[r2SCAN+rVV10//rev-vdW-DF2] the reaction Ru(CH2CHCHCH2)(PhEt)* + O* → Ru(CH2CHCHCH2)* + cyclo[C(CH2CH3)(O)CHCHCHCHCH]* on Ru(0001), PhEt: ethylbenzene (remark: the same calculation in rev-vdW-DF2 missed its lab check; the path may rise further; only an estimate, as no saddle converged): activation barrier from the separately adsorbed reactants = 1.94 eV
[rev-vdW-DF2] elementary step CH3C* + O* → CH2C* + OH* on Rh(111) (remark: this method missed its lab check): activation barrier from the separately adsorbed reactants = 1.47 eV
[optB88-vdW//rev-vdW-DF2] the reaction (Cp)* + O* → cyclo[CCHCHCHCH]* + OH* on Mo(321) (remark: the same calculation in rev-vdW-DF2 missed its lab check): activation barrier from the separately adsorbed reactants = 1.21 eV
[r2SCAN+rVV10//rev-vdW-DF2] acac* + HCOOH* → Hacac* + HCOO* on Ir(211), Hacac: acetylacetone (enol), acac: acetylacetonate (remark: the same calculation in rev-vdW-DF2 missed its lab check; the saddle is mainly another motion than the bond's breaking): activation barrier from the separately adsorbed reactants = 0.35 eV
[RPBE//rev-vdW-DF2] acac* + HCOOH* → Hacac* + HCOO* on Co(0001), Hacac: acetylacetone (enol), acac: acetylacetonate: activation barrier from the separately adsorbed reactants = 0.93 eV
[optB88-vdW//rev-vdW-DF2] elementary step Al(C2H5)3Cl* + RuCl(CO)3* → Al(C2H5)2Cl* + Ru(C2H5)Cl(CO)3* on Al-terminated RuAl(100) (remark: the same calculation in rev-vdW-DF2 missed its lab check; a pose with a barely broken bond is lower; the barrier may be too low, as DFT didn't follow the whole path; the barrier may be far too high, as the path may not begin at the reactant's lowest pose; an earlier saddle may be higher): activation barrier from the separately adsorbed reactants = 2.19 eV
[RPBE//rev-vdW-DF2] the reaction TiCpCl3* + AlH2* → TiCpCl2* + AlH2Cl* on Al-terminated γ-TiAl(110) (remark: may include the slab's own magnetism): activation barrier from the separately adsorbed reactants = 0.52 eV
[RPBE//rev-vdW-DF2] elementary step SiH4* + F* → SiH3* + HF* on W(110) (remark: probably too high; only an estimate, as no saddle converged): activation barrier from the separately adsorbed reactants = 1.11 eV
[RPBE//rev-vdW-DF2] reaction NbH3Cp2* + H* → NbH3(Cp)* + CpH* on Si-terminated NbSi2(10-12) (remark: the saddle is only one stage's, and another may be higher; the barrier may be far too high, as the path may not begin at the reactant's lowest pose; DFT didn't follow the whole path): activation barrier from the separately adsorbed reactants = 1.97 eV
[rev-vdW-DF2] reaction Ni(tmeda)Cl* + AlH(CH3)2Cl* → NiH(tmeda)Cl* + Al(CH3)2Cl* on Al/Ni-terminated NiAl(110), tmeda: tetramethylethylenediamine (remark: this method missed its lab check; an earlier saddle may be higher; further bonds break past the saddle; the top lies below the separated reactants or products): activation barrier from the separately adsorbed reactants = -0.14 eV
[optB88-vdW//rev-vdW-DF2] the reaction Ni(CH2CHCH2)2* + H* → Ni(CH2CHCH2)* + CH3CHCH2* on Ni-terminated δ-Ni2Si(100) (axes b < a < c) (remark: the same calculation in rev-vdW-DF2 missed its lab check; the barrier may be far too high, as the path may not begin at the reactant's lowest pose): activation barrier from the separately adsorbed reactants = 0.57 eV
[RPBE//rev-vdW-DF2] the reaction PtCl2(CO)2* + H* → PtCl(CO)2* + HCl* on Si-terminated PtSi(011) (axes b < a < c) (remark: a pose with a barely broken bond is lower; further bonds break past the saddle): activation barrier from the separately adsorbed reactants = 0.73 eV
[rev-vdW-DF2] elementary step CH3CH2OH* + Cl* → CH3CH2O* + HCl* on Ni(111) (remark: this method missed its lab check): activation barrier from the separately adsorbed reactants = 1.33 eV
[RPBE//rev-vdW-DF2] the reaction Cu(acac)2* + H* → Cu(acac)* + Hacac* on Cu(111), Hacac: acetylacetone (enol), acac: acetylacetonate (remark: the saddle is only one stage's, and another may be higher; DFT didn't follow the whole path): activation barrier from the separately adsorbed reactants = 0.73 eV
[rev-vdW-DF2] reaction Ti(CH3)* + H* → Ti* + CH4* on Si-terminated C49-TiSi2(021) (axes a < c < b) (remark: this method missed its lab check; the saddle is only one stage's, and another may be higher; DFT didn't follow the whole path): activation barrier from the separately adsorbed reactants = 0.95 eV
[RPBE//rev-vdW-DF2] reaction Cu(acac)* + H* → Cu* + Hacac* on Al-terminated θ-CuAl2(001), Hacac: acetylacetone (enol), acac: acetylacetonate (remark: the surface itself rearranges): activation barrier from the separately adsorbed reactants = 1.33 eV
[RPBE//rev-vdW-DF2] IrF6* + SiI3* → IrF5* + SiFI3* on the Si-terminated IrSi(011) surface (b < a < c) (remark: only an estimate, as no saddle converged): activation barrier from the separately adsorbed reactants = 3.15 eV
[r2SCAN+rVV10//rev-vdW-DF2] reaction MoO2Br2* + SiCl3* → MoO2Br* + SiBrCl3* on the Si-terminated tetragonal MoSi2(112) surface (remark: the same calculation in rev-vdW-DF2 missed its lab check; further bonds break past the saddle): activation barrier from the separately adsorbed reactants = 0.95 eV
[rev-vdW-DF2] reaction Mo(N(CH3)2)2N* + H* → Mo(N(CH3)2)N* + HN(CH3)2* on Mo/N-terminated β-Mo2N(001) (remark: this method missed its lab check; the saddle is only one stage's, and another may be higher; DFT didn't follow the whole path): activation barrier from the separately adsorbed reactants = 1.54 eV
[optB88-vdW//rev-vdW-DF2] reaction Al(CH3CH(CH2)CH3)3Cl* + CoCl* → Al(CH3CH(CH2)CH3)2Cl* + Co(CH3CH(CH2)CH3)Cl* on Al/Co-terminated CoAl(110) (remark: the same calculation in rev-vdW-DF2 missed its lab check; the program warned about an electronic state; further bonds break past the saddle): activation barrier from the separately adsorbed reactants = 0.96 eV